Calculated properties

According to LDA, a sheet of 1T-HfSe2 in P-3m1 (5 layers) has an ionization potential of 5.6 eV.
According to PBE, the (11-20) surface of MgZnO2 in R-3m (9.0 Å film) has an EA of 3.4 eV.
According to PBE, the (0001) surface of Pt2Sn3 in P63/mmc (13.0 Å film) has a density of states within about 0.2 eV of the Fermi energy of 0.431 states/eV per atom.
According to r²SCAN, eta2-AlCu (100) (18.7 Å thick film) (remark: doubtful: it includes the strain energy of another functional's geometry) has a surface formation energy of 1.5 J m⁻².
According to PBE, LiCoAs (100) in P4/nmm (3.8 Å thick film) has a surface formation energy of 1.1 J m⁻².
At the PBE+D3(BJ) level, neutral Te_i in In3Te4 in R-3m (supercell size: 28 atoms) shows a density of states within about 0.4 eV of the Fermi energy of 0.337 states/eV per atom.
According to PBE, Ag3Pt in Pm-3m has a volume of 17 Å³ per atom.
At the PBE+D3(BJ) level, neutral P_i in AlBNP in R3m (supercell size: 28 atoms) shows a maximum change in position of a host atom of 1.365 angstrom.
At the PW91 level, ordered Hf0.5Ti0.5Si (010) in Pmc21 (10.2 Å thick film) shows a vacuum work function of 3.7 eV.
At the PBE0@PBE level, a free-standing 2D crystal of 1T-HfS2 in P-3m1 (N = 5 layers) shows an EA of 4.6 eV.
According to HSE06@PBE, neutral v_Se in a sheet of Sb2Se2Te (supercell size: 35 atoms) has an EA of 4.4 eV.
At the PBE level, Fe2CoNi (110) in P4/mmm (6.2 Å thick film) shows a density of states within about 0.2 eV of the Fermi energy of 0.960 states/eV per atom, a degree of spin polarisation around E_F of -58.21 % and a largest local magnetic moment (spin contribution) of 2.930 Bohr magnetons.
According to LDA, the (001) surface of rock-salt CaO in Fm-3m (9.7 Å film) has an ionization potential of 4.4 eV.
According to SevenNet-0 (machine-learned potential), neutral Te_Hf in a sheet of Hf2ZrS4Te2 (36-atom host supercell, chemical potentials taken from the elemental phases) has a defect formation energy of 4.4 eV.
At the r²SCAN level, PdNiSi2 in Pmc21 shows a density of states within about 0.2 eV of the Fermi energy of 0.236 states/eV per atom.
According to r²SCAN, the (110) surface of VWSi4 in C2/m (5.9 Å film) has a vacuum work function of 5.0 eV.
At the B3LYP level, LiCuS (11-20) in P63/mmc (3.9 Å thick film) shows a theoretical minimum vertical band gap of 3.863 eV.
At the LDA level, the (010) surface of Hf2TiCN2 in Imm2 (4.5 Å film) shows a vacuum work function of 2.7 eV.
According to r²SCAN, the (001) surface of Na2LiNi3O6 in P-1 (18.6 Å film) (remark: doubtful: it includes the strain energy of another functional's geometry) has a surface formation energy of 0.7 J m⁻².
At the LDA level, Au2Cu2InSn3 in P3m1 shows a density of states within about 0.4 eV of the Fermi energy of 0.315 states/eV per atom.
At the r²SCAN level, HfVSi4 (010) in Amm2 (8.9 Å thick film) shows a vacuum work function of 4.5 eV.
At the PBEsol level, Cs4NCl in P-43m shows a highest zone-center phonon frequency of the computed cell of 215.4 cm^-1.
At the PBEsol level, ordered Zr0.5Ti0.5O2 in Pmc21 shows an a of 3.854 angstrom, a b lattice parameter of 9.362 angstrom, a unit-cell edge length c of 6.126 angstrom, a mass per unit volume of 3.052 g/cm³, an avg. NN distance r_NN of 1.894 angstrom and a shortest interatomic distance d_min of 1.782 angstrom. Experimentally, Zr0.5Ti0.5O2 (orthorhombic, Pbcn) has a density of 5.15 g/cm³ (theoretical density from unit cell).
According to r2SCAN+D3(BJ), a free-standing 2D crystal of WSSe in P3m1 (1 layer thick) has an electron effective mass of 0.33 mₑ.